First-principles data

According to r2SCAN, an O atom (bonded to 4 In; 3.54 Å from the defect) at interstitial H (charge -1; as a hydroxyl; nearest metals Ga at 2.3 Å, In at 2.4 Å, In at 2.5 Å, In at 2.7 Å and In at 2.8 Å) in amorphous In-Ga oxide (In:Ga = 2:1) (remark: not checked against measurements; a learned potential made the glass; it may ionize in a larger cell; metals trap two of the electrons, and in HSE06 such forms are almost never as stable as charge +1; without the cell's charged background, about 0.2 eV higher per unit of positive charge; with the core hole its sign may differ) has an O 1s binding energy shift without final-state effects, relative to the O average in the defect-free film of -0.72 eV and an O 1s BE shift (initial state only, same atom, defective minus pristine) of -0.34 eV.
According to r2SCAN, an O atom (bonded to 2 In and 2 Zn; 3.85 Å from the defect) at an O vacancy (charge +2; the missing O was bonded to 4 Zn; nearest metals Zn at 1.8 Å, Zn at 1.9 Å, Zn at 2.0 Å, Zn at 2.1 Å and Zn at 3.0 Å) in amorphous indium zinc oxide with an atomic In:Zn ratio of 1:3 (remark: not checked against measurements; a learned potential made the glass; without the cell's charged background, about 0.2 eV higher per unit of positive charge; with the core hole its sign may differ) has an O 1s binding energy shift without final-state effects, relative to the O average in the defect-free film of -0.11 eV and an O 1s BE shift (initial state only, same atom, defective minus pristine) of -0.15 eV.